Calculations on orthorhombic GeS with r²SCAN+D4 yield a mass density of 4.14 g/cm^3 and a decomposition energy ΔE_d (compound minus competing phases) of 35 meV per atom. Experiment gives GeS (Pnma) a density of 4.24 g/cm³ (orthorhombic).